First-principles data

P41212 SiO2(101) on monolayer HfSe2, which rearranged was studied in r2SCAN+rVV10 (remark: this method missed its lab check), where its electronic permittivity of the film along the normal equals 2.24.

a film of YF3(111) [Pnma] on Ta(110) [Im-3m] was studied in r2SCAN+rVV10 (remark: this method missed its lab check), where its electronic permittivity of the film along the normal equals 2.57.

Within r2SCAN+rVV10, a film of epitaxial HfO2 on Si(100), with 2 added O atoms (remark: not checked against measurements) is found to have an electronic permittivity of the film along the normal of 4.51.

a film of amorphous Ge3N4 on Ge(100), slab 3 of 3 was studied in r2SCAN+rVV10 (remark: not checked against measurements), where its electronic permittivity of the film along the normal equals 4.77.

P-3m1 La2O3(0001) on P63/mmc Co(0001) was studied in r2SCAN+rVV10 (remark: this method missed its lab check), where its electronic permittivity of the film along the normal equals 4.42.

Within r2SCAN+rVV10, a film of MgF2(100) [P42/mnm] on Ta(100) [Im-3m] (remark: this method missed its lab check) is found to have an electronic permittivity of the film along the normal of 1.96.

a film of SrHfO3(001) [Pnma] on Ta(110) [Im-3m] was studied in r2SCAN+rVV10 (remark: this method missed its lab check), where its electronic permittivity of the film along the normal equals 4.13.

Within r2SCAN+rVV10, a film of MgAl2O4(110) [Fd-3m] on Mo(110) [Im-3m] (remark: this method missed its lab check) is found to have an electronic permittivity of the film along the normal of 2.94.

Pnma YAlO3(110) on P63/mmc Ti(0001), which rearranged was studied in r2SCAN+rVV10 (remark: this method missed its lab check), where its electronic permittivity of the film along the normal equals 3.87.

Within r2SCAN+rVV10, a film of Al2O3(0001) [R-3c] on Pd(111) [Fm-3m] (remark: this method missed its lab check) is found to have an electronic permittivity of the film along the normal of 3.09.

a film of MgF2(100) [P42/mnm] on W(110) [Im-3m] was studied in r2SCAN+rVV10 (remark: this method missed its lab check), where its electronic permittivity of the film along the normal equals 1.96.

Within r2SCAN+rVV10, a film of ZrO2(210) [Pca21] on Ti(0001) [P63/mmc] (remark: this method missed its lab check) is found to have an electronic permittivity of the film along the normal of 5.01.